Computed values

formula, system, functional, remark, lower limit of log₁₀[r_uptake(Cl-terminated Si)/r_uptake(SiO2)] at 400 °C, lower limit of log₁₀[r_uptake(Cl-terminated Si)/r_uptake(SiO2)] at 500 °C, lower limit of log₁₀[r_uptake(Cl-terminated Si)/r_uptake(SiO2)] at 600 °C, "upper limit of the log10 uptake rate ratio, Cl-terminated Si vs. SiO2, at 400 °C", "upper limit of the log10 uptake rate ratio, Cl-terminated Si vs. SiO2, at 500 °C", "upper limit of the log10 uptake rate ratio, Cl-terminated Si vs. SiO2, at 600 °C"
Cl/Si(100)-(2×1) (1 Cl per dimer atom) vs a-SiO2 (OH density 4.1 nm⁻²), "initial uptake of SiCl4 with no inhibitor, p_precursor = 10 Pa", transition-state theory on rev-vdW-DF2//r2SCAN+rVV10 (no better than guessing on published processes), "this method missed its lab check on sticking probabilities; first steps on ideal surfaces, not a film's selectivity; one patch of a glass that a learned potential made; the limits are for a further step that takes 1 s or no time; the reference surface relaxed to a lower form; the slab has a lower form; this approach missed its lab check on selectivity", -21.5, -20.3, -19.4, -19.6, -16.9, -14.8